First-principles data

1. AlZn$_2$Sr [Pnma]: r²SCAN spectral reflectance R(λ) at 450 nm 56 %, spectral reflectance R(λ) at 550 nm 55 %, spectral reflectance R(λ) at 633 nm 56 %, spectral reflectance R(λ) at 650 nm 55 %
2. Ba2MgIn4Sn3 [P-4m2]: r²SCAN spectral reflectance R(λ) at 450 nm 61 %, spectral reflectance R(λ) at 550 nm 58 %, spectral reflectance R(λ) at 633 nm 60 %, spectral reflectance R(λ) at 650 nm 60 %